Fe3CoPdNi (space group Amm2), (010) surface, 7.1 Å film by PBEsol (remark: doubtful: it includes the strain energy of another functional's geometry) -> surface energy 2.69 J/m²
(010)-oriented KYC4 surface (space group C2/m, no. 12), 9.7 Å film by LDA (remark: doubtful: it includes the strain energy of another functional's geometry) -> surface energy 0.83 J/m²
(100)-oriented InGa2P2As surface (space group Imm2, no. 44), 8.1 Å film by PBE -> surface energy 0.57 J/m²
(100)-oriented Ta2Nb3WC6 surface (space group C2/m, no. 12), 4.7 Å film by PET-OMAD-S (machine-learned potential) -> surface energy 3.28 J/m²
(100)-oriented ordered Ga0.2Al0.8P0.6As0.4 surface (space group Imm2, no. 44), 5.9 Å film by revPBE (remark: doubtful: it includes the strain energy of another functional's geometry) -> surface energy 0.74 J/m²
(100)-oriented SiC surface (space group Pmma, no. 51), 7.5 Å film by PBEsol -> surface energy 1.88 J/m² [experimental value: SiC (phase not stated): mean surface energy = 2.8 J/m² (ceramic)]
(110)-oriented CuSn4 surface (space group Ccce, no. 68), 5.7 Å film by AM05 (remark: doubtful: it includes the strain energy of another functional's geometry) -> surface energy 0.50 J/m²
(111)-oriented PdPt3 surface (space group Pm-3m, no. 221), 9.1 Å film by PBE -> surface energy 1.49 J/m²